DFT results

compound; symmetry; case; method; substitution energy E_sub [eV]
wolframite InTaO₄; P2/c; point defect C_{O} (next to 1 In and 2 Ta), 1 in 16; r2SCAN meta-GGA; 8.33
hexagonal SrPt₆Ga₄; P-6m2; point defect Hg_{Ga} (9-fold site), 1 in 12; r2SCAN meta-GGA; 2.56